indium tin fluoride (InSnF3) in #36 was studied in r²SCAN+rVV10, where its occupation n_5p per Sn atom equals 0.9, its normalized first moment of the occupied Sn 5p projected density of states about the VBM equals -4.13 eV, its occupation n_2p per F atom equals 5.6 and its normalized first moment of the occupied F 2p projected density of states about the VBM equals -4.75 eV.
barium platinum indium oxide (Ba2PtInO6) in #166 was studied in r²SCAN, where its occupation n_5p per In atom equals 0.7, its occupied In 5p band centre relative to EF equals -4.07 eV, its occupation n_2p per O atom equals 5.0 and its occupied O 2p band centre relative to EF equals -2.56 eV.
Within r²SCAN+rVV10, PRbSe4Sn in #11 is found to have an occupation n_4p per Rb atom of 6.0, a normalized first moment of the occupied Rb 4p projected density of states about the VBM of -10.89 eV, an occupation n_5s per Sn atom of 1.9, a normalized first moment of the occupied Sn 5s projected density of states about the VBM of -5.22 eV, an occupation n_5p per Sn atom of 1.6 and an occupation n_3p per P atom of 2.9.
Within r²SCAN+rVV10, C7H5ONS in #4 is found to have an occupation n_2p per N atom of 3.7, a normalized first moment of the occupied N 2p projected density of states about the VBM of -7.12 eV, an occupation n_3p per S atom of 4.4 and a normalized first moment of the occupied S 3p projected density of states about the VBM of -1.53 eV.
C2H7N7O3 in #43 was studied in r²SCAN+rVV10, where its occupation n_2p per C atom equals 2.5, its normalized first moment of the occupied C 2p projected density of states about the VBM equals -5.62 eV, its occupation n_1s per H atom equals 0.6, its normalized first moment of the occupied H 1s projected density of states about the VBM equals -6.42 eV, its occupation n_2p per O atom equals 4.5 and its normalized first moment of the occupied O 2p projected density of states about the VBM equals -2.92 eV.
Within r²SCAN+rVV10, C2H13B11KNO in #12 is found to have an occupation n_3p per K atom of 6.0, a normalized first moment of the occupied K 3p projected density of states about the VBM of -11.85 eV, an occupation n_2p per B atom of 2.3, a normalized first moment of the occupied B 2p projected density of states about the VBM of -2.92 eV, an occupation n_2p per C atom of 2.4 and a normalized first moment of the occupied C 2p projected density of states about the VBM of -5.78 eV.
Within r²SCAN+rVV10, C12H44Cl12In2N6O4 in #2 is found to have an occupation n_5p per In atom of 0.8, a normalized first moment of the occupied In 5p projected density of states about the VBM of -2.03 eV, an occupation n_2p per C atom of 2.9, a normalized first moment of the occupied C 2p projected density of states about the VBM of -4.83 eV, an occupation n_2p per O atom of 5.0 and a normalized first moment of the occupied O 2p projected density of states about the VBM of -3.49 eV.
INa4Sb in #141 was studied in r²SCAN+rVV10, where its occupation n_5s per Sb atom equals 1.7, its normalized first moment of the occupied Sb 5s projected density of states about the VBM equals -7.55 eV, its occupation n_5p per Sb atom equals 4.8, its normalized first moment of the occupied Sb 5p projected density of states about the VBM equals -0.57 eV, its occupation n_5p per I atom equals 5.7 and its normalized first moment of the occupied I 5p projected density of states about the VBM equals -3.87 eV.